compound; system; method; remark; ¹⁷O HFC principal value A_ii (lowest in magnitude) [MHz]; ¹⁷O HFC principal value A_ii (second largest in magnitude) [MHz]; ¹⁷O HFC principal value A_ii (greatest in magnitude) [MHz]; core-polarisation term of the isotropic ¹⁷O HFCC [MHz]
α-quartz SiO2; P-F pair (P_Si–F_O), charge -1, spin 1/2, about C1 symmetry, nucleus: O with 1 Si at 1.61 Å and 1 P at 1.62 Å, 1.62 Å from the atom with the most spin; HSE06; this charge is never the stable one; 0.11; -2.19; -12.1; 1.49